Computed values

crystal, space group, theory, E_f [eV/atom]
Al1 Mg1 O1 P1, P2, r2SCAN+rVV10, -1.78